We ran harmonic transition-state theory on r2SCAN+rVV10//rev-vdW-DF2 on the reaction Ni(CO)4* → Ni(CO)3* + CO* on Ni-terminated δ-Ni2Si(100) (axes b < a < c) precovered with 5.7 CH3 per nm² (1.05 nm² cell) (remark: the same calculation in rev-vdW-DF2 missed its lab check on clean surfaces' barriers; the layer rearranges into a higher form than its reference, and a lower one may exist; it may split as it lands; the saddle is mainly another motion than the bond's breaking; may be too fast, as any rise to the separated fragments isn't counted) and found that its log10 of the forward rate constant in s⁻¹ (200 °C) is 8.7, its log10 of the forward rate constant in s⁻¹ (300 °C) is 9.3 and its log10 of the forward rate constant in s⁻¹ (400 °C) is 9.8.
When the Mg_{Al}–N_{O} complex in theta-aluminum(III) oxide (charge +1, at a 3-fold site of O, C1 symmetry, local vibrational mode: the only one, mainly a stretch of O-N) is calculated with HSE06 at r2SCAN's lattice (remark: its lab check passed, but had no case like this), the harmonic wavenumber is 1120 cm-1.
We ran r2SCAN+rVV10//rev-vdW-DF2 on N2 on Rh(111) + 2.5 Me-amd/nm² precoverage (1.57 nm² cell, Me-amd: N,N'-dimethylacetamidinate) (remark: the same calculation in rev-vdW-DF2 missed its lab check on clean surfaces; the slab's lower magnetic state isn't used) and found that its adsorption energy (negative if bound) is -0.81 eV.
We ran DD-PBE0 on HSE06 geometries on the Al_{Hf}–In_{Hf} complex in monoclinic hafnium(IV) oxide (P21/c, monoclinic) (charge -1, spin 1/2, about C1 symmetry, nucleus: Hf with 7 O at 2.03 to 2.29 Å, 2.13 Å from the atom with the most spin) (remark: this charge is never the stable one; the isotropic part lacks core polarization) and found that its isotropic ¹⁷⁷Hf hyperfine coupling a is -23.3 MHz and its axial ¹⁷⁷Hf hyperfine coupling b (A∥ = a + 2b) is 0.72 MHz.
When the V_{O}–V_{O} complex in low quartz (silicon(IV) oxide) (total magnetization (μB): 1 for q = +1, 0 for q = 0, metastable minimum for q = 0) is calculated with HSE06 (remark: one charge is never the lowest (negative U); such barriers missed their lab check, and real ones can be far lower), the classical capture barrier from the configuration-coordinate curves (electron capture at charge +1) is 0.41 eV and the Marcus capture barrier (electron capture at charge +1) is 0.33 eV.
When the Zn_{Si}–Cr_{i} complex in Si (elemental silicon) (ground-state configuration in each charge state) is calculated with r2SCAN, the relaxation volume (charge -1, Fermi level at the valence band top) is 7.2 Å³, the relaxation volume (charge -1, Fermi level at the conduction band bottom) is 10.0 Å³, the slope of the formation energy with tensile biaxial strain in the (001) plane (charge -1, Fermi level at the valence band top) is -55 meV/%, the slope of the formation energy with tensile strain under uniaxial stress along [110] (charge -1, Fermi level at the valence band top, minimum over orientations) is -30 meV/% and the slope of the formation energy with tensile strain under uniaxial stress along [110] (charge -1, Fermi level at the valence band top, maximum over orientations) is -21 meV/%.
We ran ωB97M-V/SMD//B3LYP-D4 on the first transition state in the aqueous cleavage of the Si-O bond of Si(CH=CH2)(CH3)2-OSiH3 (a cluster model of a silylated oxide or low-k film) by HF2⁻ (3 further explicit waters, etchant at 1 mol/L, associative path; at this point: Si-F forms and 2 H transfers) and found that its Si-O Wiberg bond order (bond to the leaving group) is 0.54, its intrinsic atomic orbital charge on the central Si is 1.52 e, its intrinsic atomic orbital charge on the leaving O is -1.01 e and its Si-F Wiberg bond order (forming bond) is 0.21.
We ran vdW-DF2 on SiH3(NMe2) adsorbed on bare RuO2(110) (coverage 0.85 per nm², reacted: split into SiC2H7N (on O and Ru), H (on O) and H (on Ru), 2 Si-H bonds opened) (remark: the same calculation in r2SCAN+rVV10 missed its lab check; other products may be lower) and found that its reactive adsorption energy from the gas (negative if exothermic) is -3.90 eV.
We ran harmonic transition-state theory on rev-vdW-DF2 on the reaction RuCp2* → Ru(Cp)* + (Cp)* on Ru(10-15) precovered with 8.9 O per nm² (surface cell area 1.69 nm²) (remark: this method missed its lab check on clean surfaces' barriers; the layer has a lower arrangement that the search missed; the layer rearranges into a higher form than its reference, and a lower one may exist; the search may have missed a lower arrangement of the layer; may be too fast, as any rise to the separated fragments isn't counted) and found that its log10 of the reaction probability per collision from the gas (300 °C, if the layer doesn't block it) is 0.0.
We ran r2SCAN+rVV10 on the reaction Hf* + F* + CH3OH(g) → Hf(OCH3)* + HF(g) at the added Hf atom (originally bonded to 6 F) on HfF4(100) with an extra HfF4 formula unit (1.52 nm² surface cell) (remark: not checked against measurements) and found that its reaction energy of the ligand's uptake is -0.03 eV.
When an O atom (bonded to 2 In and 1 Ga; 3.13 Å from the defect) at an O vacancy holding two H (charge 0; as two H on metals; the missing O was bonded to 3 Ga; nearest metals Ga at 2.1 Å, Ga at 2.3 Å, Ga at 2.9 Å, Zn at 3.0 Å and Ga at 3.2 Å) in amorphous InGaZnO_x (In/Ga/Zn molar ratio 1/4/1) is calculated with r2SCAN (remark: not checked against measurements; a learned potential made the glass; includes a lasting rearrangement of the glass; with the core hole its sign may differ), the initial-state O 1s binding-energy shift (relative to its element's mean in the defect-free film) is 0.07 eV and the initial-state O 1s binding-energy shift (relative to the same atom without the defect) is 0.38 eV.
When an H atom (neighbours In at 1.92 Å (which has 5 O), In at 1.96 Å (4 O); nearest O at 2.67 and 2.75 Å) at interstitial H (charge -1; as H on metal; nearest metals In at 1.9 Å, In at 2.0 Å, In at 3.0 Å, Zn at 3.5 Å and Zn at 3.6 Å) in amorphous InGaZnO_x (In/Ga/Zn molar ratio 2/1/3) is calculated with HSE06 on r2SCAN geometries (remark: such values missed their lab check, which had only other elements; a learned potential made the glass; usually not the lowest form at this charge; includes a lasting rearrangement of the glass), the quadrupole coupling C_Q of ²H is 0.065 MHz and the field-gradient asymmetry η is 0.03.
We ran r2SCAN on Si3N4 (P31c) (α-Si3N4-type structure, in shear on (0001) along [11-20], other stresses relaxed) (remark: the indices depend on the axes' setting, which may be turned 180° about c from the usual one) and found that its volume change (at 38.5% shear strain) is -0.2 %.
When the reaction Al(CH3)3I* → Al(CH3)3* + I* on Al-terminated D023-ZrAl3(110) is calculated with harmonic transition-state theory on r2SCAN+rVV10//rev-vdW-DF2 (remark: the same calculation in rev-vdW-DF2 missed its lab check on barriers; an adsorbate has partly split; only an estimate, as no saddle converged), the log10 of the forward rate constant in s⁻¹ (200 °C) is 11.5, the log10 of the forward rate constant in s⁻¹ (300 °C) is 11.8 and the log10 of the forward rate constant in s⁻¹ (400 °C) is 12.0.
When the aqueous oxidation of the Si-H bond of Si(GeH3)(SiH3)2-H (a cluster model of SiGe) by peracetic acid (3 further explicit waters, etchant at 1 mol/L, one-step oxidation) is calculated with PBE0-D3(BJ)/SMD//B3LYP-D4 (remark: this method missed its lab check; the change with temperature is unreliable; another saddle is lower in this method), the log10 of the Eyring rate per bond in s⁻¹ (80 °C, 1 mol/L of etchant) is -7.2.
We ran PBEsol on aluminum grain-boundary diffusion along the CSL Σ5 (310)[001] symmetric tilt boundary in face-centred cubic iridium (remark: the same calculation in r2SCAN missed its lab check) and found that its activation energy including any defect formation (along [001]) is 2.78 eV, its activation energy including any defect formation (along [1-30]) is 2.32 eV, its activation energy in the easiest direction minus the bulk's is -2.13 eV and its activation energy in the easiest direction minus the bulk's, plus the segregation energy is -2.36 eV.